Simulation summary

Q: What does GGA-PBE give for monoclinic C2N3Nb4Ta (space group Pm)?
A: The mean interatomic distance between nitrogen and its 6 nearest neighbouring atoms is 2.245 angstrom and the mean interatomic distance between carbon and its 6 nearest neighbouring atoms is 2.244 angstrom.

Task: estimate the GGA-PBE result for monoclinic ordered Ta0.5Nb0.5N (space group C2).
Answer: mean interatomic distance between nitrogen and its 6 nearest neighbouring atoms 2.239 angstrom